Simulation summary

According to HSE06 ΔSCF on r2SCAN+rVV10 geometries, a C atom (in C4H10AlO4; bonded to 3 H and C; one of 2 alike) of the adsorbed product of the step O-AlMe(OiPr)* + O3 → O-AlMe(OCMe2-OOOH)* (earlier: AlMe2(OiPr) monomer binds at O-H and loses Me as CH4) on low-cristobalite SiO2 (101) facet terminated by single silanols at 4.9/nm² (at a coverage of 0.61/nm²) (remark: not checked against measurements; the product may have lower forms) has a C 1s CLS (zero at C attached to 3 H and C in gas-phase Me2AlOiPr) of 0.05 eV.
At the r2SCAN ΔSCF on r2SCAN+rVV10 geometries level, a C atom (bonded to H, O and 2 C; C-O 1.43 Å, C-C 1.52 Å; one of 3 alike) of intact adsorbed Ti(OiPr)4 on hydroxyl-covered (0001) face of alpha-Al2O3 bearing 15.3 bridged OH groups per square nanometre (at a coverage of 0.73/nm²) (remark: not checked against measurements) shows a core-level C 1s binding-energy shift (relative to C bonded to H, O and 2 C in gaseous Ti(OiPr)4) of -0.70 eV, an initial-state part of the C 1s shift (relative to C bonded to H, O and 2 C in gaseous Ti(OiPr)4) of 0.11 eV and a final-state (screening) part of the C 1s shift (relative to C bonded to H, O and 2 C in gaseous Ti(OiPr)4) of -0.81 eV.
At the r2SCAN ΔSCF on r2SCAN+rVV10 geometries level, a C atom (bonded to H, C and N; one of 2 alike) of intact adsorbed 1,3-dimethylimidazol-2-ylidene on clean Cu(111) (at a coverage of 1.14/nm²) (remark: not checked against measurements; the hole is probably overscreened in this small cell; a charge-transfer final state, so the main line may lie higher) shows a core-level C 1s binding-energy shift (relative to C bonded to H, C and N in gaseous IMe, after adding the adsorbate-free surface's work function) of 0.15 eV and a final-state (screening) part of the C 1s shift (relative to C bonded to H, C and N in gaseous IMe, after adding the adsorbate-free surface's work function) of -1.97 eV.
At the r2SCAN ΔSCF on r2SCAN+rVV10 geometries level, a C atom (bonded to 3 H and Si; one of 6 alike) of intact adsorbed SiMe3(NHSiMe3) on bare monoclinic HfO2(-111) (coverage 0.76 per nm²) (remark: not checked against measurements; at best metastable, as a reacted form is lower) shows a core-level C 1s binding-energy shift (relative to C bonded to 3 H and Si in gaseous SiMe3(NHSiMe3)) of 0.26 eV, an initial-state part of the C 1s shift (relative to C bonded to 3 H and Si in gaseous SiMe3(NHSiMe3)) of 1.15 eV and a final-state (screening) part of the C 1s shift (relative to C bonded to 3 H and Si in gaseous SiMe3(NHSiMe3)) of -0.89 eV.